When the recoil ejection of AlF from the surface of fluorinated α-Al2O3(0001), with 15.3 bridging F per nm², then modified (O replaced by 2 F: 0.7 per nm²) (kick along the outward normal to the group AlF as a whole with ligands that it shared with its neighbours, which has 2 Al-O, 3 Al-F and 1 F-Al bonds to the surface and whose Al lies 3.50 Å below the highest atom, 1.37 nm² cell at 0 K) is calculated with HSE06 on r²SCAN geometries (remark: not checked against measurements), the energy cost of removing a neutral AlF group with both fragment and surface held rigid is 14.79 eV.